Calculated properties

Q: What does r2SCAN-D4/SMD//B3LYP-D4 give for Si cluster model SiH$_{2}$(OH)-SiH$_{2}$SiH$_{3}$ undergoing Si-Si oxidation by aqueous peroxyacetic acid (microsolvated by 3 additional H2O, c(etchant) = 1 mol/L, oxidation in multiple steps) (remark: this method missed its lab check)?
A: The Gibbs energy barrier at 25 °C (largest rise from the reactants or any minimum reached first) is 60.3 kJ/mol and the log10 of the Eyring rate per bond in s⁻¹ (25 °C, 1 mol/L of etchant) is 2.2.

Q: What does ωB97M-V/C-PCM//B3LYP-D4 give for the aqueous cleavage of the In-O bond of In(OH)2(H2O)-OGa(OH)2(H2O) (a cluster model of an oxide of In, Ga, Zn or Sn, such as IGZO or ITO) by HF (3 additional explicit waters, etchant concentration 1 mol/L, via initial coordination of the entering group to the metal) (remark: this method missed its lab check; the metal has fewer neighbors than in many solids, so may react far more easily than its film; the metal may hold too few waters; ωB97M-V's barriers on metals are below measured ones; forms with a further bridge, which can be much lower, were left out)?
A: The Gibbs energy barrier at 25 °C (largest rise from the reactants or any minimum reached first) is 53.2 kJ/mol and the log10 of the Eyring rate per bond in s⁻¹ (25 °C, 1 mol/L of etchant) is 3.5.

Q: What does ωB97M-V/C-PCM//B3LYP-D4 give for the breaking of the Si-O bond in a cluster model of SiO$_{2}$, Si(OH)$_{3}$-OSi(OH)$_{3}$, on reaction with HF$_{2}$⁻ in the aqueous phase (3 added explicit waters, c(etchant) = 1 mol/L, along the associative path) (remark: this method missed its lab check)?
A: The Gibbs energy barrier at 25 °C (largest rise from the reactants or any minimum reached first) is 49.4 kJ/mol and the log10 of the Eyring rate per bond in s⁻¹ (25 °C, 1 mol/L of etchant) is 4.1.

Q: What does r2SCAN-D4/SMD//B3LYP-D4 give for the aqueous cleavage of the Si-O bond of Si(OH)2(O⁻)-OSiH3 (a cluster model of SiO2 in an alkali) by HF with H3O⁺ (3 extra explicit H2O, [preassociated etchant] = 1 M, associative mechanism) (remark: this method missed its lab check)?
A: The Gibbs energy barrier at 25 °C (largest rise from the reactants or any minimum reached first) is 36.0 kJ/mol and the log10 of the Eyring rate per bond in s⁻¹ (25 °C, 1 mol/L of preassociated etchant) is 6.5.

Task: estimate the LC-ωPBE-D3(BJ)/SMD//B3LYP-D4 result for the aqueous cleavage of the Si-O bond of Si(OH)2F-OSi(OH)3 (a cluster model of SiO2) by water (helped by H2PO4⁻) (3 further explicit waters, etchant at 1 mol/L, associative path) (remark: this method missed its lab check).
Answer: Gibbs energy barrier at 25 °C (largest rise from the reactants or any minimum reached first) 59.2 kJ/mol and log10 of the Eyring rate per bond in s⁻¹ (25 °C, 1 mol/L of etchant) 2.4

Q: What does PBE0-D3(BJ)/SMD//B3LYP-D4 give for aqueous acid attack by H$_{3}$O⁺ on cluster-modeled SiO$_{2}$ (Si(OH)$_{3}$-OSiH$_{3}$) with hydrolytic Si-O bond rupture (2 added explicit waters, c(etchant) = 1 mol/L, along the associative path) (remark: this method missed its lab check; probably too high, as the hydronium must stay beside the bond)?
A: The Gibbs energy barrier at 25 °C (largest rise from the reactants or any minimum reached first) is 82.0 kJ/mol and the log10 of the Eyring rate per bond in s⁻¹ (25 °C, 1 mol/L of etchant) is -1.6.

Q: What does r2SCAN-D4/SMD//B3LYP-D4 give for the aqueous cleavage of the Si-O bond of Si(OH)3-OCH3 (a cluster model of deposited SiO2) by water (in pure water, 3 extra waters treated explicitly, associative pathway other than the most favorable one found) (remark: this method missed its lab check)?
A: The Gibbs energy barrier at 25 °C (largest rise from the reactants or any minimum reached first) is 76.4 kJ/mol.

Task: estimate the ωB97M-V/SMD//B3LYP-D4 result for Ge–Si bond cleavage in Ge(GeH$_{3}$)$_{2}$(OH)-SiH$_{3}$ (a cluster model of SiGe) by F⁻ in aqueous solution (3 additional explicit water molecules, 1 M etchant, direct pathway without adduct formation) (remark: this method missed its lab check; ωB97M-V's barriers for Ge and SiGe are far above those from measured etch rates).
Answer: Gibbs energy barrier at 25 °C (largest rise from the reactants or any minimum reached first) 141.0 kJ/mol, log10 of the Eyring rate per bond in s⁻¹ (25 °C, 1 mol/L of etchant) -11.9 and log10 of the second-order Eyring rate constant per bond in L mol⁻¹ s⁻¹ (25 °C, dilute limit) -11.9

Q: What does ωB97M-V/C-PCM//B3LYP-D4 give for the aqueous cleavage of the Si-N bond of Si(NHSiH3)3-NH2 (a cluster model of silicon nitride) by HF2⁻ with NH4⁺ (3 further explicit waters, etchant at 1 mol/L, its parts already together, associative path) (remark: this method missed its lab check; ωB97M-V's Si-N barriers are far below those from measured etch rates)?
A: The Gibbs energy barrier at 25 °C (largest rise from the reactants or any minimum reached first) is 38.3 kJ/mol and the log10 of the Eyring rate per bond in s⁻¹ (25 °C, 1 mol/L of preassociated etchant) is 6.1.

Q: What does ωB97M-V/SMD//B3LYP-D4 give for the breaking of the Si-O bond in a cluster model of SiO$_{2}$, Si(OSiH$_{3}$)$_{2}$(OH)-OSiH$_{3}$, on reaction with H$_{2}$F$_{3}$⁻ in the aqueous phase (3 added explicit waters, c(etchant) = 1 mol/L, along the associative path) (remark: this method missed its lab check)?
A: The Gibbs energy barrier at 25 °C (largest rise from the reactants or any minimum reached first) is 43.9 kJ/mol, the log10 of the Eyring rate per bond in s⁻¹ (25 °C, 1 mol/L of etchant) is 5.1 and the log10 of the second-order Eyring rate constant per bond in L mol⁻¹ s⁻¹ (25 °C, dilute limit) is 5.1.

Q: What does ωB97M-V/SMD//B3LYP-D4 give for the aqueous reaction in which water, with the aid of HF, breaks the Si-Cl bond on post-halogen-etch silicon (modeled as the cluster SiH(SiH$_{3}$)$_{2}$-Cl) (3 added explicit waters, c(etchant) = 1 mol/L, along the associative path) (remark: this method missed its lab check; rough, as its top isn't a saddle)?
A: The Gibbs energy barrier at 25 °C (largest rise from the reactants or any minimum reached first) is 35.1 kJ/mol, the log10 of the Eyring rate per bond in s⁻¹ (25 °C, 1 mol/L of etchant) is 6.7 and the log10 of the second-order Eyring rate constant per bond in L mol⁻¹ s⁻¹ (25 °C, dilute limit) is 6.7.

Q: What does ωB97M-V/C-PCM//B3LYP-D4 give for the aqueous cleavage of the Si-F bond of Si(OSiH3)(OH)2-F (a cluster model of fluorinated SiO2) by water (pure water, 3 explicit water molecules added, via the associative pathway) (remark: this method missed its lab check)?
A: The Gibbs energy barrier at 25 °C (largest rise from the reactants or any minimum reached first) is 78.2 kJ/mol and the log10 of the Eyring rate per bond in s⁻¹ (25 °C, in pure water) is -0.9.

Task: estimate the DLPNO-CCSD(T)/CBS//B3LYP-D4 plus ωB97M-V/SMD solvation result for the breaking of the germanium-germanium bond in GeH$_{2}$(GeH$_{3}$)-GeH$_{3}$ (a molecular model of germanium) by the OH⁻ ion in water (3 additional explicit water molecules, 1 M etchant, direct pathway without adduct formation) (remark: this method missed its lab check; ωB97M-V's barriers for Ge and SiGe are far above those from measured etch rates).
Answer: Gibbs energy barrier at 25 °C (largest rise from the reactants or any minimum reached first) 112.3 kJ/mol and log10 of the Eyring rate per bond in s⁻¹ (25 °C, 1 mol/L of etchant) -6.9

Task: estimate the ωB97M-V/SMD//B3LYP-D4 result for the aqueous-phase H$_{2}$O$_{2}$/HF oxidation of the Si–Si bond in a Si(OH)$_{3}$-SiH$_{3}$ cluster representing silicon (3 more explicit waters, c(etchant) = 1 mol/L, etchant preassembled, oxidation in multiple steps) (remark: this method missed its lab check).
Answer: Gibbs energy barrier at 25 °C (largest rise from the reactants or any minimum reached first) 98.6 kJ/mol and log10 of the Eyring rate per bond in s⁻¹ (25 °C, 1 mol/L of preassociated etchant) -4.5

Q: What does ωB97M-V/SMD//B3LYP-D4 give for Zr–N bond scission by H$_{3}$PO$_{4}$(aq) in the Zr(OH)$_{3}$-NH$_{2}$ cluster model of an oxidized Zr nitride surface (3 additional explicit waters, etchant concentration 1 mol/L, via initial coordination of the entering group to the metal) (remark: this method missed its lab check; the metal has fewer neighbors than in many solids, so may react far more easily than its film; the metal may hold too few waters; ωB97M-V's barriers on metals are below measured ones)?
A: The Gibbs energy barrier at 25 °C (largest rise from the reactants or any minimum reached first) is 47.2 kJ/mol and the log10 of the Eyring rate per bond in s⁻¹ (25 °C, 1 mol/L of etchant) is 4.5.

Q: What does ωB97M-V/C-PCM//B3LYP-D4 give for Si–Ge bond breaking mediated by two HF in the SiGe model compound SiH$_{2}$(GeH$_{3}$)-GeH$_{3}$ in water (3 additional explicit water molecules, 1 M preassociated etchant, direct pathway without adduct formation) (remark: this method missed its lab check; ωB97M-V's barriers for Ge and SiGe are far above those from measured etch rates)?
A: The Gibbs energy barrier at 25 °C (largest rise from the reactants or any minimum reached first) is 121.9 kJ/mol and the log10 of the Eyring rate per bond in s⁻¹ (25 °C, 1 mol/L of preassociated etchant) is -8.6.

Q: What does DLPNO-CCSD(T)/CBS//B3LYP-D4 plus ωB97M-V/SMD solvation give for the aqueous cleavage of the Si-O bond of SiH3-OH by HF2⁻ (3 further explicit waters, etchant at 1 mol/L, associative path) (remark: this method missed its lab check)?
A: The Gibbs energy barrier at 25 °C (largest rise from the reactants or any minimum reached first) is 66.9 kJ/mol and the log10 of the Eyring rate per bond in s⁻¹ (25 °C, 1 mol/L of etchant) is 1.1.

Task: estimate the ωB97M-V/C-PCM//B3LYP-D4 result for aqueous acid attack by H$_{3}$O⁺ on cluster-modeled SiO$_{2}$ (Si(OH)$_{3}$-OSiF$_{3}$) with hydrolytic Si-O bond rupture (3 added explicit waters, c(etchant) = 1 mol/L, along the associative path) (remark: this method missed its lab check; probably too high, as the hydronium must stay beside the bond).
Answer: Gibbs energy barrier at 25 °C (largest rise from the reactants or any minimum reached first) 84.3 kJ/mol and log10 of the Eyring rate per bond in s⁻¹ (25 °C, 1 mol/L of etchant) -2.0

Task: estimate the DLPNO-CCSD(T)/CBS//B3LYP-D4 plus ωB97M-V/SMD solvation result for the aqueous cleavage of the Si-B bond of Si(OH)3-BH3⁻ (a cluster model of boron-doped silicon) by OH⁻ (3 further explicit waters, etchant at 1 mol/L, a second alternative to the lowest path found, direct path with no adduct) (remark: this method missed its lab check; continuum solvation is poor at so high a charge).
Answer: Gibbs energy barrier at 25 °C (largest rise from the reactants or any minimum reached first) 164.9 kJ/mol

Task: estimate the LC-ωPBE-D3(BJ)/SMD//B3LYP-D4 result for the breaking of the silicon-silicon bond in Si(OH)F$_{2}$-SiH$_{3}$ (a molecular model of silicon) by the F⁻ ion in water (3 extra explicit H2O, [etchant] = 1 M, associative alternative to the lowest pathway found) (remark: this method missed its lab check).
Answer: Gibbs energy barrier at 25 °C (largest rise from the reactants or any minimum reached first) 91.3 kJ/mol

Q: What does LC-ωPBE-D3(BJ)/SMD//B3LYP-D4 give for the rupture of the Si–N bond of Si(OSiH$_{3}$)$_{2}$(OH)-NHSiH$_{3}$ (a model cluster for silicon oxynitride) by a water molecule with the aid of H$_{3}$PO$_{4}$ in aqueous solution (3 added explicit waters, c(etchant) = 1 mol/L, along the associative path) (remark: this method missed its lab check; ωB97M-V's Si-N barriers are far below those from measured etch rates)?
A: The Gibbs energy barrier at 25 °C (largest rise from the reactants or any minimum reached first) is 56.4 kJ/mol and the log10 of the Eyring rate per bond in s⁻¹ (25 °C, 1 mol/L of etchant) is 2.9.

Q: What does PBE0-D3(BJ)/SMD//B3LYP-D4 give for the aqueous cleavage of the Ge-O bond of Ge(GeH3)3-OH (a cluster model of germanium) by HF2⁻ (3 added explicit waters, c(etchant) = 1 mol/L, along the associative path) (remark: this method missed its lab check)?
A: The Gibbs energy barrier at 25 °C (largest rise from the reactants or any minimum reached first) is 58.0 kJ/mol and the log10 of the Eyring rate per bond in s⁻¹ (25 °C, 1 mol/L of etchant) is 2.6.

Q: What does LC-ωPBE-D3(BJ)/SMD//B3LYP-D4 give for aqueous-phase Si–N bond breaking by HF in silicon nitride modeled by the Si(NH$_{2}$)$_{2}$(OH)-NH$_{2}$ cluster (3 extra explicit H2O, [etchant] = 1 M, associative alternative to the lowest pathway found) (remark: this method missed its lab check; ωB97M-V's Si-N barriers are far below those from measured etch rates)?
A: The Gibbs energy barrier at 25 °C (largest rise from the reactants or any minimum reached first) is 23.7 kJ/mol.

Task: estimate the PBE0-D3(BJ)/SMD//B3LYP-D4 result for aqueous-phase Si–N bond scission by F⁻/NH$_{4}$⁺ in the SiN_x model cluster Si(NH$_{2}$)$_{3}$-N(SiH$_{3}$)$_{2}$ (with 3 extra waters treated explicitly, 1 mol L⁻¹ preassembled etchant, via an associative path other than the lowest path identified) (remark: this method missed its lab check; ωB97M-V's Si-N barriers are far below those from measured etch rates).
Answer: Gibbs energy barrier at 25 °C (largest rise from the reactants or any minimum reached first) 83.0 kJ/mol